Calculated properties

## Na6CrFeSi2C2O14 in Pm
r²SCAN+rVV10 results
remark: not the ground state; doubtful
hole conductivity effective mass (directional harmonic mean): 4.670 m_0

## K2PbSnAs2 in P3m1
r²SCAN+rVV10+SOC results
hole conductivity effective mass (directional harmonic mean): 0.280 m_0

## BaAgAuF12 in Pmm2
r²SCAN+D3(BJ) results
remark: doubtful
hole conductivity effective mass (directional harmonic mean): 5.489 m_0

## Bi3SbS2Te4 in Pm
r²SCAN+D3(BJ) results
hole conductivity effective mass (directional harmonic mean): 0.206 m_0

## Al5Ga3N4P4 in P1
DFT (r2SCAN) results
hole conductivity effective mass (directional harmonic mean): 0.463 m_0
energy relative to the composition-weighted average of Ga2NP and Al2NP in their Cm forms: 39.96 meV/atom

## Be2Mg5ZnS8 in C2
DFT (r2SCAN) results
hole conductivity effective mass (directional harmonic mean): 0.632 m_0
energy relative to the composition-weighted average of BeZn3S4 and BeMg3S4 in their I-42m forms: 2.283 meV/atom

## Tl2PtCl5Br in I4mm
DFT (LDA) results
remark: doubtful
hole conductivity effective mass (directional harmonic mean): 1.424 m_0

## Ba4SO3 in P-43m
DFT (r2SCAN) results
remark: doubtful
hole conductivity effective mass (directional harmonic mean): 3.144 m_0

## Cu4Al2InBS8 in C2
DFT (PBEsol) results
hole conductivity effective mass (directional harmonic mean): 0.750 m_0
median optical excitation energy: 5.359 eV
energy relative to the composition-weighted average of Cu2AlBS4 and Cu2AlInS4 in their I-4 forms: 39.05 meV/atom

## GaAs in P42/mnm
DFT (PBEsol) results
hole conductivity effective mass (directional harmonic mean): 0.088 m_0
measured: GaAs (zinc blende, F-43m): hole mass 0.5 m_e

## Sb6S4Te5 in Cm, isolated sheet, 2L
r²SCAN+rVV10+SOC results
hole conductivity effective mass (directional harmonic mean): 1.765 m_0

## Zn2CdHgTe3Se in Cm
DFT (r2SCAN) results
hole conductivity effective mass (directional harmonic mean): 0.169 m_0
energy relative to the composition-weighted average of Zn2CdHgSe4 and Zn2CdHgTe4 in their I-42m forms: 8.510 meV/atom

## LiCrBr4 in P2/m, sheet, 1 layer
hybrid DFT (HSE06) results
hole conductivity effective mass (directional harmonic mean): 0.849 m_0
maximum site-projected spin moment: 3.028 Bohr magnetons

## SrH2S2 in P-3m1
r²SCAN+D4 results
hole conductivity effective mass (directional harmonic mean): 0.911 m_0

## Sr2Mn2SnO8 in C2/m
r²SCAN+rVV10 results
hole conductivity effective mass (directional harmonic mean): 3.231 m_0
maximum site-projected spin moment: 2.619 Bohr magnetons

## Mg12S10TeSe in C2
DFT (r2SCAN) results
remark: doubtful
hole conductivity effective mass (directional harmonic mean): 0.980 m_0

## CoRh3Te4Br4 in R3m
rVV10 results
hole conductivity effective mass (directional harmonic mean): 1.016 m_0
G_VRH: 15.64 GPa
isotropic Young's modulus in the Voigt–Reuss–Hill (VRH) scheme: 40.94 GPa
elastic tensor component C11: 88.64 GPa
elastic tensor component C12: 35.12 GPa
elastic tensor component C13: 17.06 GPa

## BSe in P-3m1, sheet, 2 layers
LDA+SOC results
hole conductivity effective mass (directional harmonic mean): 4.805 m_0

## In2ZrCl6 in C2/m
hybrid DFT (HSE06) results
remark: doubtful
hole conductivity effective mass (directional harmonic mean): 0.932 m_0

## In8Te2Se3S3 in Cm
r²SCAN+D3(BJ) results
hole conductivity effective mass (directional harmonic mean): 0.265 m_0

## PbSbO2I in P2_1/m
MS0 results
hole conductivity effective mass (directional harmonic mean): 1.086 m_0

## CdGeBr4 in C2/m
rev-vdW-DF2 results
remark: doubtful
hole conductivity effective mass (directional harmonic mean): 1.344 m_0

## BiSbO3 in P21
DFT (r2SCAN) results
hole conductivity effective mass (directional harmonic mean): 1.360 m_0

## beta-sodium disulfide
hybrid DFT (HSE06) results
hole conductivity effective mass (directional harmonic mean): 1.056 m_0

## ordered Cd0.5Hg0.5Se in C2/c
DFT (r2SCAN) results
hole conductivity effective mass (directional harmonic mean): 0.623 m_0

## HfTeSe4 in P2/m, sheet, 1 layer
LAK results
hole conductivity effective mass (directional harmonic mean): 0.263 m_0

## Ir2As2TeSe in P21
DFT (r2SCAN) results
hole conductivity effective mass (directional harmonic mean): 0.412 m_0
median optical excitation energy: 3.830 eV
energy relative to the composition-weighted average of IrAsTe and IrAsSe in their P213 forms: 26.94 meV/atom

## In3Al2P3Sb2 in Cm
DFT (r2SCAN) results
remark: doubtful
hole conductivity effective mass (directional harmonic mean): 0.189 m_0

## Cs2HgClBr3 in Immm
DFT (PBEsol) results
hole conductivity effective mass (directional harmonic mean): 0.564 m_0
G_VRH: 5.30 GPa
isotropic Young's modulus in the Voigt–Reuss–Hill (VRH) scheme: 14.29 GPa
polycrystalline Poisson's ratio ν (Hill average): 0.349
vL (polycrystal): 2.201 km s⁻¹

## Li4Sr2AsPH2 in Amm2
DFT (PBEsol) results
hole conductivity effective mass (directional harmonic mean): 0.389 m_0
G_VRH: 32.06 GPa
isotropic Young's modulus in the Voigt–Reuss–Hill (VRH) scheme: 76.45 GPa
highest Γ-point phonon frequency of the simulation cell: 1042 cm⁻¹
energy relative to the composition-weighted average of Li2SrAsH and Li2SrPH in their Cmcm forms: 1.448 meV/atom
polycrystalline Poisson's ratio ν (Hill average): 0.192

## Ba2PdPH in P2_1/m
DFT (r2SCAN) results
hole conductivity effective mass (directional harmonic mean): 0.374 m_0

## ordered CdAs1.25P0.75 in P1
GLLB-SC results
remark: doubtful
hole conductivity effective mass (directional harmonic mean): 0.641 m_0